Simulation summary

Calculations on O substituting for Br in a sheet of RhTeBr (1 in 12) with HISS yield an electron affinity of 4.47 eV.
With DFT (LDA), we obtain for Ba₂Zn₂O₂SeTe (11-20) in #156 (film 10.5 angstroms in thickness) an electron affinity of 2.64 eV.
With DFT-HSE06, we obtain for the (100) surface of SnGe in P21 (12.6 Å film, hydrogen-capped) an electron affinity of 3.96 eV.
With HSEsol, we obtain for ordered Mg₀.₂₅Zn₀.₇₅S₀.₂₅Se₀.₇₅ (11-20) in #156 (film 4.0 angstroms in thickness) an electron affinity of 3.02 eV.